According to r²SCAN, Al 2p core-level photoemission in CsCl-type RhAl (reference: aluminium, in space group 225) has a binding energy from the Fermi level of 73.08 eV, a binding energy shift of 0.38 eV, an initial state part of the shift of -0.17 eV and a screening part of the shift of 0.55 eV.

At the r²SCAN level, Nb 3d core-level photoemission in 2H-NbSe2 (reference: niobium, in space group 229) shows a binding energy from the Fermi level of 203.46 eV, a binding energy shift of 1.16 eV, an initial state part of the shift of 1.34 eV and a screening part of the shift of -0.18 eV.

According to r²SCAN, Mo 3d core-level photoemission in MoN [No. 194] (reference: molybdenum, in space group 229) has a binding energy from the Fermi level of 228.90 eV, a binding energy shift of 1.00 eV, an initial state part of the shift of 1.19 eV and a screening part of the shift of -0.19 eV.

According to HSE06, N 1s core-level photoemission in Ti2ZnN [No. 166] has a binding energy from the Fermi level of 397.19 eV.

According to HSE06, Sc 2p3/2 core-level photoemission in NaCl-type ScAs (remark: The crystal has few states at the Fermi level, so the lifted electron may raise that level in the supercell, and the energy with it. In r2SCAN such crystals' lines lay up to 0.8 eV above those with the electron taken out) has a binding energy from the Fermi level of 399.34 eV.

At the HSE06 level, Si 2p3/2 core-level photoemission in Co2AlSi2 [No. 164] shows a binding energy from the Fermi level of 99.53 eV.

According to HSE06, Hf 4f7/2 core-level photoemission in FeB-type HfSi [No. 62] has a binding energy from the Fermi level of 14.49 eV.

According to r²SCAN, the Zr 3d core level of Zr5Ge3 [P63/mcm] (reference: zirconium, in space group 194) has a binding energy from the Fermi level of 178.90 eV, a binding energy shift of 0.10 eV, an initial state part of the shift of 0.05 eV and a screening part of the shift of 0.04 eV.

According to r²SCAN, the Ta 4f core level of TaSn2 [Fddd] (reference: tantalum, in space group 229) has a binding energy from the Fermi level of 22.52 eV, a binding energy shift of 0.92 eV, an initial state part of the shift of 0.97 eV and a screening part of the shift of -0.05 eV.

At the r²SCAN level, V 2p core-level photoemission in TaV2 Laves phase [No. 227] (reference: vanadium, in space group 229) shows a binding energy from the Fermi level of 511.77 eV, a binding energy shift of -0.33 eV, an initial state part of the shift of -0.44 eV and a screening part of the shift of 0.11 eV.

According to r²SCAN, Ti 2p core-level photoemission in Mn2TiGa [No. 123] (reference: titanium, in space group 194) has a binding energy from the Fermi level of 453.21 eV, a binding energy shift of -0.59 eV, an initial state part of the shift of -0.74 eV and a screening part of the shift of 0.15 eV.

At the r²SCAN level, Ti 2p core-level photoemission in C14 TiZn2 (reference: titanium, in space group 194) shows a binding energy from the Fermi level of 453.54 eV, a binding energy shift of -0.26 eV, an initial state part of the shift of 0.12 eV and a screening part of the shift of -0.37 eV.